First-principles data

sodium manganese thallium oxide (NaMn6TlO12) (space group P2, #3)
functional: PBE+U
highest spin moment of any atom: 3.910 μ_B

NiBr2, sheet
functional: SCAN
highest spin moment of any atom: 1.522 μ_B